Q: What does DFT (PBEsol) give for the point defect Sn(Al) in Mo5RuAgAl (Pmm2) (1 out of 4)?
A: The density of states within about 0.4 eV of the Fermi level is 0.638 states/eV per atom.